Computed values

bare (111)-oriented rhodium surface, C atom (in CO; bonded to O, and to 3 Rh of the surface) of the adsorbed product of the step Ni(CO)4 → Ni(CO)3* + CO*, surface coverage 1.01 nm⁻²
functional: r2SCAN on r2SCAN+rVV10 geometries
remark: the product may have lower forms
ground-state q_Bader(C): 0.77 e
Q_Bader of C (final state, incl. core-hole charge): 0.06 e
screening electrons gained by the adsorbate with the core hole (Bader count, which overstates charge transfer): 1.17